DFT results

| crystal | case | method | remark | result |
|---|---|---|---|---|
| acetylacetone (enol) adsorbed on bare β-Mo2N(001) | molecular adsorption, coverage 0.69 nm⁻² | r2SCAN+rVV10 | this method missed its lab check; the surface is metastable, as it has a lower form | adsorption energy, defined as E(adsorbate/surface) − E(surface) − E(free adsorbate) -3.00 eV |
| c-C(CH2CH3)CH2CH2CHCHCH/Mo(321) | - | optB88-vdW//rev-vdW-DF2 | the same calculation in rev-vdW-DF2 missed its lab check | energy of adsorption (negative = exothermic) -2.84 eV; E_f (vs. CH4(g), H2(g)) 4.74 eV |